Simulation summary

tetragonal Y2ScGa in P4/mmm | DFT-r2SCAN | ρλ along the worst axis 64.4 ×10⁻¹⁶ Ω m²
tetragonal LaCu4Zn8 in I4/mmm | DFT-r2SCAN | ρλ along the worst axis 14.2 ×10⁻¹⁶ Ω m²
La7AsBr12 in R-3 | r2SCAN+rVV10 | ρλ along the worst axis 354 ×10⁻¹⁶ Ω m²
Sc5BiSb4 in Immm | r2SCAN+rVV10 | ρλ along the worst axis 48.4 ×10⁻¹⁶ Ω m²